Calculated properties

Compound & Symmetry & Functional & Remark & Sn3GeSe8–Pb3GeSe8 mixing energy (P2/m endmembers as reference) [meV/atom] \\
\hline
SnPb2GeSe8 & P2/m, monoclinic & r²SCAN+rVV10 & doubtful: the cell and its end members may not have kept one structure & 33.89 \\